r2SCAN+rVV10 with HSE06 band edges predicts that rhombohedral InSe(0001) covered by 3C-Ag(100) (remark: this method failed a lab check: a barrier's change between two metals on one substrate) has an electron injection barrier of -0.239 eV and a hole injection barrier of 1.36 eV.

r2SCAN+rVV10 with HSE06 band edges predicts that monolayer MoSe2 on a Cr(100) electrode (remark: this method failed a lab check: a barrier's change between two contacts, against spectra) has an electron injection barrier of 0.671 eV and a hole injection barrier of 1.13 eV.